DFT results

α-cristobalite SiO2(101) slab bearing 4.9 single silanols (≡Si-OH) per square nanometer of surface, band of the O-H stretch of weakly hydrogen-bonded OH bonded to In and Si (one mode per cell) at the reacting site before the step In-O-H* + HfCl4 → In-O-HfCl3* + HCl (earlier: InMe3 binds at O-H and loses Me as CH4, then H2O replaces the grafted group's Me with OH, releasing CH4 (twice)), simulation cell of 1.6 nm²
functional: r²SCAN+rVV10
remark: not checked against measurements
infrared intensity (per cell, field normal to the surface): 1.2 km/mol

otherwise hydrogen-terminated Si(110) surface, band of the Si-H stretch of SiH bonded to Ge and two Si (one mode per cell) beside the reacting site before the step Si2H6(g) → Si2H5* + H* (at two bonded surface atoms (bare Ge and bare Ge)), simulation cell of 1.3 nm²
functional: r²SCAN+rVV10
remark: not checked against measurements
infrared intensity (per cell, field normal to the surface): 10 km/mol

AlN(10-10), with one NH2 on each top Al and one H on each top N, band of the antisymmetric N-C stretch of CH3 bonded to N (the higher in wavenumber of 2 such; 2 modes per cell) at the reacting site after the step N-H* + Hf(NMe2)4 → N-Hf(NMe2)3* + HNMe2, 0.9 nm² cell
functional: PBEsol
remark: not checked against measurements; the product may have lower forms
infrared intensity (per cell, field normal to the surface): 17 km/mol

hydroxylated hexagonal La2O3(0001) with 10.0 × 10¹⁴ OH per cm², band of the bend of OH bonded to two La (mixed with the bend of OH bonded to three La; the 3rd highest in wavenumber of 3 such; one mode per cell) at the reacting site before the step O-H* + MoO2Cl2 → O-MoO2Cl* + HCl, simulation cell of 1.2 nm²
functional: PBEsol
remark: not checked against measurements; one of several forms of this termination; rough, from few k-points
infrared intensity (per cell, summed over both in-plane directions): 48 km/mol

pristine Mo(110) slab, band of the wag of H bonded to Mo and Si (one mode per cell) at the reacting site before the step SiH2* → SiH* + H* (earlier: SiH4 dissociates at its bond to H, then the fragment gives H to the face), simulation cell of 1.1 nm²
functional: rev-vdW-DF2
remark: not checked against measurements
infrared intensity (per cell, field normal to the surface): 0.0 km/mol

pristine Rh(111) slab, band of the up-and-down vibration of H bonded to three Rh (mixed with the in-plane vibration of H bonded to three Rh; 3 modes per cell) at the reacting site before the step SiH3* → SiH2* + H* (earlier: SiH4 dissociates at its bond to H), simulation cell of 1.0 nm²
functional: rev-vdW-DF2
remark: not checked against measurements; two H had left the Si atom beforehand, which the equation doesn't show
infrared intensity (per cell, field normal to the surface): 0.0 km/mol

hydroxylated α-Al2O3(1-102) with terminal and bridging OH densities of 4.1 and 4.1 nm⁻², band of the antisymmetric Si-C stretch of CH3 bonded to Si (mixed with the rock of CH3 bonded to Si; one mode per cell) at the reacting site after the step O-H* + SiMe3(NMe2) → O-SiMe3* + HNMe2, simulation cell of 1.2 nm²
functional: PBEsol
remark: not checked against measurements; the product may have lower forms; rough, from few k-points
infrared intensity (per cell, summed over both in-plane directions): 0.4 km/mol

amorphous InGaZnO4 with 6.9 OH per nm², band of the bend of OH bonded to Ga (the higher in wavenumber of 2 such; one mode per cell) at the reacting site before the step O-H* + HfCl4 → O-HfCl3* + HCl, 1.2 nm² cell
functional: PBEsol
remark: not checked against measurements; one small patch, and a learned potential made the glass; rough, from few k-points
infrared intensity (per cell, summed over both in-plane directions): 94 km/mol

pristine Cu(110) slab, band of the antisymmetric deformation of CH3 bonded to Si (mixed with the umbrella of CH3 bonded to N; 6 modes per cell) at the reacting site after the step SiMe3(NMe2) → SiMe3* + NMe2*, simulation cell of 1.1 nm²
functional: r²SCAN+rVV10
remark: not checked against measurements; the product may have lower forms
infrared intensity (per cell, field normal to the surface): 1.6 km/mol

NH2/NH-terminated β-Si3N4(0001) (6.0 NH2 nm⁻², 6.0 NH nm⁻²), band of the skeletal bend at C bonded to three C and N (mixed with the skeletal bend at Mo bonded to four N; rock of CH3 bonded to C; one mode per cell) at the reacting site after the step N-H* + Mo(NtBu)2(NMe2)2 → N-Mo(NtBu)2(NMe2)* + HNMe2, simulation cell of 1.5 nm²
functional: PBEsol
remark: not checked against measurements; the product may have lower forms
infrared intensity (per cell, field normal to the surface): 0.4 km/mol

pristine Ru(0001) slab, band of the C-H stretch of CH3 bonded to Ru and Si (the 3rd highest in wavenumber of 3 such; one mode per cell) at the reacting site before the step Cl* + SiMe3* → SiMe3Cl (earlier: SiMe3Cl dissociates at its bond to Cl), simulation cell of 1.0 nm²
functional: rev-vdW-DF2
remark: not checked against measurements
infrared intensity (per cell, field normal to the surface): 0.5 km/mol

hydroxylated m-HfO2(-111) with 2.3 terminal and 2.3 bridging OH groups per nm², band of the bend of OH bonded to two Hf (the 3rd highest in wavenumber of 5 such; 2 modes per cell) at the reacting site before the step O-H* + RuCp2 → O-Ru(C5H5)* + CpH, simulation cell of 1.3 nm²
functional: PBEsol
remark: not checked against measurements
infrared intensity (per cell, field normal to the surface): 7.5 km/mol

4H-SiC(0001), with one OH on each top Si atom, band of the bend of OH bonded to Si (7 modes per cell) at the reacting site before the step O-H* + Hf(NMe2)4 → O-Hf(NMe2)3* + HNMe2, 1.0 nm² cell
functional: r²SCAN+rVV10
remark: not checked against measurements; an idealized termination
infrared intensity (per cell, field normal to the surface): 230 km/mol

bare Ir(111), band of the symmetric N-C stretch of CH3 bonded to N (one mode per cell) at the reacting site after the step SiMe3* → SiMe2* + Me* (earlier: SiMe3(NMe2) dissociates at its bond to NMe2), 1.0 nm² cell
functional: rev-vdW-DF2
remark: not checked against measurements; the product may have lower forms
infrared intensity (per cell, field normal to the surface): 3.6 km/mol